r²SCAN ΔSCF on r²SCAN+rVV10 geometries gives a surface C atom (bonded to 3 H, and to C of the adsorbate; 1.2 Å above the adsorbate-free surface's top heavy atom) beside reacted benzaldehyde (turned into C8H9O (with CH3 from the slab, on Si)) on amorphous SiO2 with surface densities of 2.1 OSi(CH3)3 and 2.1 OH per nm² (at a coverage of 0.69/nm²) (remark: its lab check passed, but had no case like this; one small patch, and a learned potential made the glass; the surface is metastable, as it has a lower form; other products may be lower) a C 1s BE (vs. E_vac of the adsorbate-free surface, one-point calibration to experiment) of 289.77 eV. r²SCAN ΔSCF on r²SCAN+rVV10 geometries gives a C atom (in C2H6ClSi; bonded to 3 H and Si; one of 2 alike) of reacted SiMe2Cl2 (split into C2H6ClSi (on Hf and O) and Cl (on Hf)) on hydroxylated monoclinic HfO2(-111), with 2.3 terminal OH and 2.3 bridging OH per nm² (coverage 0.76 per nm²) (remark: its lab check passed, but had no case like this; other products may be lower) a C 1s BE (vs. E_vac of the adsorbate-free surface, one-point calibration to experiment) of 289.17 eV. PBEsol ΔSCF on r²SCAN+rVV10 geometries gives a C atom (bonded to 3 H and N; one of 8 alike) of intact adsorbed Hf(NMe2)4 on non-crystalline Si3N4 with 4.3 F and 4.3 NH terminations per nm² (at a coverage of 0.86/nm²) (remark: its lab check passed, but had no case like this; one small patch, and a learned potential made the glass; the surface is metastable, as it has a lower form) a C 1s BE (vs. E_vac of the adsorbate-free surface, one-point calibration to experiment) of 290.78 eV. HSE06 ΔSCF on r²SCAN+rVV10 geometries gives a C atom (in C2H6N; bonded to 3 H and N; one of 2 alike) of reacted Sn(NMe2)4 (split into C6H18FN3Sn (with F from the slab, with no bond to the surface) and C2H6N (on Si)) on silicon (100) surface in the 2×1 reconstruction with one fluorine atom bonded to each dimer atom (at a coverage of 0.85/nm²) (remark: its lab check passed, but had no case like this; other products may be lower) a C 1s BE (vs. E_vac of the adsorbate-free surface, one-point calibration to experiment) of 291.16 eV. r²SCAN ΔSCF on r²SCAN+rVV10 geometries predicts that a C atom (in C12H30N4W; bonded to 3 H and N; one of 4 alike) of reacted W(NtBu)2(NMe2)2 (split into C10H24N3W (on N and Ta) and C2H6N (on Ta)) on clean c-TaN(100) with a distorted structure (at a coverage of 0.65/nm²) (remark: its lab check passed, but had no case like this; the thin slab distorts; the surface is metastable, as it has a lower form; the slab is probably too thin, so it may be 0.4 eV off; other products may be lower) has an EB(C 1s) (EF = 0, calibrated to one experimental line) of 285.90 eV. r²SCAN ΔSCF on r²SCAN+rVV10 geometries predicts that a C atom (in a molecule with no bond to the surface; bonded to O and 2 C; one of 2 alike) of intact adsorbed 2,2,6,6-tetramethyl-3,5-heptanedione (enol) on α-Al2O3 (0001) (hydroxylated, bridging OH: 15.3 nm⁻²) (at a coverage of 0.73/nm²) (remark: its lab check passed, but had no case like this; less sure, as electrons probably drifted into a level that the hole pulls down) has a C 1s BE (vs. E_vac of the adsorbate-free surface, one-point calibration to experiment) of 291.91 eV. HSE06 ΔSCF on r²SCAN+rVV10 geometries predicts that a surface C atom (bonded to 3 C, and to Cl of the adsorbate; 0.1 Å above the adsorbate-free surface's top heavy atom) beside intact adsorbed HfCl4 on (2×1)-reconstructed bare diamond(100) surface with unbuckled dimers (at a coverage of 0.99/nm²) (remark: its lab check passed, but had no case like this; a lower magnetic state wasn't used) has a C 1s BE (vs. E_vac of the adsorbate-free surface, one-point calibration to experiment) of 292.01 eV and a C 1s chemical shift referenced to the substrate's own C 1s line of 1.01 eV. r²SCAN ΔSCF on r²SCAN+rVV10 geometries gives a C atom (in C6H18N3Sn; bonded to 3 H and N; one of 6 alike) of reacted Sn(NMe2)4 (split into C6H18N3Sn (on Cu) and C2H6N (on Cu)) on adsorbate-free Cu (100) facet (at a coverage of 0.99/nm²) (remark: its lab check passed, but had no case like this; other products may be lower) an EB(C 1s) (EF = 0, calibrated to one experimental line) of 285.36 eV. PBEsol ΔSCF on r²SCAN+rVV10 geometries gives a C atom (bonded to 3 H and Si; one of 3 alike) of intact adsorbed SiMe3Cl on bare h-La2O3(0001) (at a coverage of 0.83/nm²) (remark: its lab check passed, but had no case like this; at best metastable, as a reacted form is lower; a little less sure, as it converged slowly) a C 1s BE (vs. E_vac of the adsorbate-free surface, one-point calibration to experiment) of 289.31 eV. HSE06 ΔSCF on r²SCAN+rVV10 geometries predicts that a C atom (bonded to 3 H and C; one of 2 alike) of intact adsorbed AlMe2(OiPr) on bare, unpassivated (10-10) GaN (at a coverage of 1.01/nm²) (remark: its lab check passed, but had no case like this; at best metastable, as a reacted form is lower) has a C 1s BE (vs. E_vac of the adsorbate-free surface, one-point calibration to experiment) of 289.50 eV. HSE06 ΔSCF on r²SCAN+rVV10 geometries predicts that a C atom (bonded to 3 H and C; one of 4 alike) of intact adsorbed Si(OEt)4 on bare, unpassivated (-111) surface of the monoclinic polymorph of ZrO2 (at a coverage of 0.75/nm²) (remark: its lab check passed, but had no case like this) has a C 1s BE (vs. E_vac of the adsorbate-free surface, one-point calibration to experiment) of 290.28 eV. r²SCAN ΔSCF on r²SCAN+rVV10 geometries gives a C atom (bonded to 3 H and C; 2.9 Å above the adsorbate-free surface's top heavy atom; one of 2 alike) of intact adsorbed AlEt3 on bare GaAs(110) (coverage 0.74 per nm²) (remark: its lab check passed, but had no case like this; partly dissociated, with a bond stretched by over 18%) a C 1s BE (vs. E_vac of the adsorbate-free surface, one-point calibration to experiment) of 289.55 eV. RPBE ΔSCF on r²SCAN+rVV10 geometries predicts that a C atom (bonded to N and 3 C; one of 2 alike) of intact adsorbed SiH2(NHtBu)2 on adsorbate-free Mo (110) facet (at a coverage of 0.65/nm²) (remark: its lab check passed, but had no case like this; at best metastable, as a reacted form is lower) has an EB(C 1s) (EF = 0, calibrated to one experimental line) of 286.47 eV. RPBE ΔSCF on r²SCAN+rVV10 geometries predicts that a C atom (bonded to H and 2 C, and to Ni of the surface) of intact adsorbed Ru(EtCp)2 on clean (010)-oriented NiSi surface (Pnma convention, b shorter than a and c) (at a coverage of 0.44/nm²) (remark: its lab check passed, but had no case like this; the thin slab distorts; the surface is metastable, as it has a lower form; partly dissociated, with a bond stretched by over 18%) has an EB(C 1s) (EF = 0, calibrated to one experimental line) of 284.13 eV. r²SCAN ΔSCF on r²SCAN+rVV10 geometries gives a C atom (in CH3; bonded to 3 H, and to Zn of the surface; one of 2 alike) of the adsorbed product of the step AlMe2* → AlMe* + Me* (earlier: AlMe3 monomer dissociates at its bond to Me) on bare wurtzite ZnO(10-10) surface (at a coverage of 0.75/nm²) (remark: its lab check passed, but had no case like this; the product may have lower forms) a C 1s BE (vs. E_vac of the adsorbate-free surface, one-point calibration to experiment) of 287.71 eV. PBEsol ΔSCF on r²SCAN+rVV10 geometries predicts that a C atom (in CO; bonded to O, and to 3 Ni of the surface) of the adsorbed product of the step CoCp(CO)2 → Co(C5H5)(CO)* + CO* on adsorbate-free Ni (111) facet (at a coverage of 1.20/nm²) (remark: its lab check passed, but had no case like this; the product may have lower forms) has an EB(C 1s) (EF = 0, calibrated to one experimental line) of 285.44 eV. HSE06 ΔSCF on r²SCAN+rVV10 geometries gives a C atom (bonded to H and 2 C) of intact adsorbed acetylacetone (enol) on bare Si0.5Ge0.5(100) in the p(2×2) buckled-dimer reconstruction (at a coverage of 0.82/nm²) (remark: one random arrangement of the alloy) a C 1s BE (vs. E_vac of the adsorbate-free surface, one-point calibration to experiment) of 288.94 eV. PBEsol ΔSCF on r²SCAN+rVV10 geometries gives a C atom (in C8H13Pt; bonded to H, 2 C and Pt; one of 4 alike) of reacted Pt(MeCp)Me3 (split into C8H13Pt (on Ge) and CH3 (on Ge)) on p(2×2) asymmetric-dimer reconstruction of clean Ge(100) (at a coverage of 0.78/nm²) (remark: its lab check passed, but had no case like this; other products may be lower) a C 1s BE (vs. E_vac of the adsorbate-free surface, one-point calibration to experiment) of 289.41 eV. PBEsol ΔSCF on r²SCAN+rVV10 geometries gives a C atom (in CH3; bonded to 3 H, and to Ru of the surface) of reacted ZnMe2 (split into CH3Zn (on Ru) and CH3 (on Ru)) on Ru(0001), with a quarter layer of O in hcp hollows (2×2) (coverage 0.99 per nm²) (remark: its lab check passed, but had no case like this; other products may be lower) an EB(C 1s) (EF = 0, calibrated to one experimental line) of 282.47 eV. RPBE ΔSCF on r²SCAN+rVV10 geometries gives a C atom (in CF; bonded to F, and to 2 Si and 2 Ti of the surface) of reacted CF2 (split into CF (on Si and Ti) and F (on Ti)) on bare C54-TiSi2(001) (coverage 0.64 per nm²) (remark: its lab check passed, but had no case like this; the thin slab distorts; the surface is metastable, as it has a lower form; other products may be lower) an EB(C 1s) (EF = 0, calibrated to one experimental line) of 284.73 eV. r²SCAN ΔSCF on r²SCAN+rVV10 geometries gives a C atom (in C11H24HfN3, which has no bond to the surface; bonded to H, 2 C and Hf; one of 5 alike) of reacted HfCp(NMe2)3 (turned into C11H24HfN3 (with H from the slab, with no bond to the surface)) on TiN(111) with a mixed O/OH termination (O:OH = 2:1) filling all sites of the next N layer (at a coverage of 0.62/nm²) (remark: its lab check passed, but had no case like this; an idealized termination; other products may be lower; the hole is probably overscreened in this small cell; a charge-transfer final state, so the main line may lie higher) an EB(C 1s) (EF = 0, calibrated to one experimental line) of 285.88 eV. PBEsol ΔSCF on r²SCAN+rVV10 geometries predicts that a C atom (bonded to 3 H and N; 2.3 Å above the adsorbate-free surface's top heavy atom) of intact adsorbed HfCp(NMe2)3 on bare β-Ga2O3(010) (coverage 0.73 per nm²) (remark: its lab check passed, but had no case like this; the surface is metastable, as it has a lower form; partly dissociated, with a bond stretched by over 18%; a bond of the surface opens) has a C 1s BE (vs. E_vac of the adsorbate-free surface, one-point calibration to experiment) of 290.46 eV. RPBE ΔSCF on r²SCAN+rVV10 geometries predicts that a C atom (in CO; bonded to O, and to Rh of the surface) of reacted Cr(CO)6 (split into C4CrO4 (on Rh) and 2 × CO (on Rh)) on adsorbate-free Rh (111) facet (at a coverage of 1.01/nm²) (remark: its lab check passed, but had no case like this; other products may be lower) has an EB(C 1s) (EF = 0, calibrated to one experimental line) of 285.81 eV. r²SCAN ΔSCF on r²SCAN+rVV10 geometries gives a C atom (in C4H10AlO; bonded to 3 H and Al) of the adsorbed product of the step AlMe2(OiPr) → AlMe(OiPr)* + Me* on adsorbate-free W (110) facet (at a coverage of 0.88/nm²) (remark: its lab check passed, but had no case like this; the product may have lower forms; a charge-transfer final state, so the main line may lie higher) an EB(C 1s) (EF = 0, calibrated to one experimental line) of 283.55 eV.